Simulation summary

NiIn5 [I4/mcm], +1.5% biaxial strain in the (001) plane, other dimensions held / r²SCAN / density of electronic states g(E) within roughly 0.4 eV on either side of the Fermi level: 0.332 states/eV per atom / strain energy per atom: 3.496 meV/atom / mean in-plane stress (negative in compression): 1.675 GPa
Ti8Ru3Cu5 [P4mm] / mBEEF / density of electronic states g(E) within roughly 0.4 eV on either side of the Fermi level: 0.993 states/eV per atom
SnSi6C3Ge4 [Imm2] / LDA / density of electronic states g(E) within roughly 0.4 eV on either side of the Fermi level: 0.132 states/eV per atom
FeCo2Rh [Pnma] / HSE (remark: doubtful: it relaxed to a cell whose proportions differ from the given one's by over 8%) / density of electronic states g(E) within roughly 0.4 eV on either side of the Fermi level: 0.312 states/eV per atom / degree of spin polarisation around E_F: -36.88 % / highest spin magnetic moment among all atomic sites: 3.414 Bohr magnetons / ΔE relative to I-4m2: 65.16 meV/atom
PdGe2 [Cmce], +1.5% uniaxial strain parallel to [001] / GGA-PBEsol / density of electronic states g(E) within roughly 0.4 eV on either side of the Fermi level: 0.354 states/eV per atom / strain energy per atom: 1.645 meV/atom / applied uniaxial stress (σ > 0 for tension): 1.921 GPa
Ti4Ni4GeSi3 [Pm] / GGA-PBEsol / density of electronic states g(E) within roughly 0.4 eV on either side of the Fermi level: 0.536 states/eV per atom
In5Te6 [C2/m], -3% (010) biaxial strain / HSE / density of electronic states g(E) within roughly 0.4 eV on either side of the Fermi level: 0.257 states/eV per atom / strain energy per atom: 11.74 meV/atom / mean in-plane stress (negative in compression): -2.078 GPa
Ni4Te3SO4 [I4mm], spins alternating (110) planes / r²SCAN / density of electronic states g(E) within roughly 0.4 eV on either side of the Fermi level: 0.455 states/eV per atom / degree of spin polarisation around E_F: 3.02 % / highest spin magnetic moment among all atomic sites: 1.350 Bohr magnetons
SrFeAlSe4 [P4/nbm], under 1 GPa pressure / GGA-PBEsol / density of electronic states g(E) within roughly 0.4 eV on either side of the Fermi level: 0.440 states/eV per atom / degree of spin polarisation around E_F: -11.07 % / highest spin magnetic moment among all atomic sites: 3.417 Bohr magnetons / MCA energy (positive for easy-axis anisotropy): -0.171 meV/atom / K_MCA (> 0 for an easy axis): -1.104 MJ/m³ / element-resolved orbital moment for the most magnetic element: 0.068 Bohr magnetons
Sn6Ge7Pb3 [Pm], at 2 GPa / r²SCAN / density of electronic states g(E) within roughly 0.4 eV on either side of the Fermi level: 0.175 states/eV per atom
MgPd4Zn2Ga [Cmmm] / GGA-PBEsol / density of electronic states g(E) within roughly 0.4 eV on either side of the Fermi level: 0.302 states/eV per atom
CoIrPt4Al8 [C2/m], -0.8% biaxial strain in the (010) plane / r²SCAN / density of electronic states g(E) within roughly 0.4 eV on either side of the Fermi level: 0.170 states/eV per atom / strain energy per atom: 2.039 meV/atom / mean in-plane stress (negative in compression): -2.781 GPa
HfScIr2 [P42/mmc], +3.6% uniaxial strain along [100] / r²SCAN (remark: doubtful: the cells may differ in a second way, such as a distortion that only some of them made, so their differences needn't come from the stated change) / density of electronic states g(E) within roughly 0.4 eV on either side of the Fermi level: 0.517 states/eV per atom
UCo3 [R-3m] / GGA-PBEsol / density of electronic states g(E) within roughly 0.4 eV on either side of the Fermi level: 1.607 states/eV per atom
AgBi2F8 [C2/m], under 10 GPa pressure / mBEEF / density of electronic states g(E) within roughly 0.4 eV on either side of the Fermi level: 0.385 states/eV per atom
Ti2NbCu6Al3 [P4/mmm] / HSE / density of electronic states g(E) within roughly 0.4 eV on either side of the Fermi level: 0.386 states/eV per atom / degree of spin polarisation around E_F: 4.34 % / highest spin magnetic moment among all atomic sites: 0.866 Bohr magnetons
Mg3Hg3Se5Te [C2/m] / HSE / density of electronic states g(E) within roughly 0.4 eV on either side of the Fermi level: 0.167 states/eV per atom
Ag2ZnSnS2Te2 [Aem2] / LDA / density of electronic states g(E) within roughly 0.4 eV on either side of the Fermi level: 0.330 states/eV per atom
CoFeBi2O8 [Cmmm], +0.75% biaxial strain in the (100) plane / r²SCAN / density of electronic states g(E) within roughly 0.4 eV on either side of the Fermi level: 0.214 states/eV per atom / degree of spin polarisation around E_F: -13.42 % / highest spin magnetic moment among all atomic sites: 2.181 Bohr magnetons / strain energy per atom: 1.230 meV/atom / mean in-plane stress (negative in compression): 2.644 GPa
In4ZnS3 [P2/c] / vdW-DF-cx / density of electronic states g(E) within roughly 0.4 eV on either side of the Fermi level: 0.290 states/eV per atom
Zr3Co8In [P3m1], spin-unpolarized / HSE / density of electronic states g(E) within roughly 0.4 eV on either side of the Fermi level: 0.682 states/eV per atom
C14 ZrMn2 [P63/mmc], no spin / LDA / density of electronic states g(E) within roughly 0.4 eV on either side of the Fermi level: 1.357 states/eV per atom / energy relative to the FM-initialized state: 4.69 meV per Mn atom
Sn [Cmcm], +1.5% biaxial strain in the (001) plane / LDA / density of electronic states g(E) within roughly 0.4 eV on either side of the Fermi level: 0.130 states/eV per atom
ZrMoSn2S8 [C2/m] / TM / density of electronic states g(E) within roughly 0.4 eV on either side of the Fermi level: 0.452 states/eV per atom